{"compound": "(2×2) phase of fcc-site O on Ir(111) at 1/4 ML coverage", "system": "surface Ir atom (bonded to O and 9 Ir, and to Co of the adsorbate; 1.1 Å below the adsorbate-free surface's top heavy atom) beside reacted CoCp(CO)2 (split into C6H5CoO (on Ir) and CO (on Ir)), 0.98 nm⁻² coverage", "method": "r2SCAN on r2SCAN+rVV10 geometries", "remark": "other products may be lower", "Bader charge of Ir (ground state) [e]": 0.14, "Bader charge of Ir (with the core hole, counting its charge) [e]": -0.03}